At the r2SCAN level, O-site vacancy in amorphous quaternary In–Ga–Zn–O, In:Ga:Zn = 2:1:3 (mean value for oxygen sites that each bond to 4 zinc atoms) (remark: a learned potential made the glass; not checked against measurements) shows a relative site energy versus the average O site (q = +2) of -0.06 eV.
According to r2SCAN, V_O in a-InGaZnO₄ (mean value for oxygen sites that each bond to 3 indium atoms) (remark: a learned potential made the glass; not checked against measurements) has a relative site energy versus the average O site (q = +2) of 0.05 eV.